Calculations on a Pca2_1 HfO2 (011) slab in vacuum (8 cation layers) (polar axis c, 1×2 cell, with 1 × (OH⁻ added on the positive face and H⁺ added on the negative face) per 74 Å² cell) with one-shot HSE06 on r2SCAN+rVV10 orbitals and geometries (remark: not checked against measurements; sensitive to the arrangement of H; the k-mesh can miss a band edge) yield an ionisation potential at the positive polar surface of 6.95 eV, an ionization energy (IE) at the face with negative polarization charge of 7.33 eV, a depth of the conduction band minimum below the vacuum level of the positive polar face of 1.79 eV, an EA of the negatively polarized surface of 2.18 eV and a calculated band gap E_g (counting any surface states) of 5.16 eV.

With r2SCAN on r2SCAN+rVV10 geometries, we obtain for a Hf atom (bonded to 10 C and 2 Cl, and to O of the surface) of intact adsorbed HfCp2Cl2 on dried amorphous SiO2, with strained, exposed Si and 1.4 free OH per nm² (coverage 0.69 per nm²) (remark: one small patch, and a learned potential made the glass; the surface is metastable, as it has a lower form) a Hf Bader charge (ground state) of 2.24 e, a Hf Bader charge (core-hole state, incl. hole charge) of 2.12 e and an increase in the adsorbate's Bader electron population with the core hole (an overestimate of the charge transfer) of 0.19.